- BaRhPtIn2 (space group #129), (100) facet, 7.0 Å thick layer: HSE06 hybrid DFT electronic density of states near the Fermi level (within about 0.2 eV) 0.367 states/eV per atom
- Sc2RuCo (space group #123), (110) facet, 11.1 Å thick layer: DFT (PBEsol) (remark: doubtful) electronic density of states near the Fermi level (within about 0.2 eV) 0.869 states/eV per atom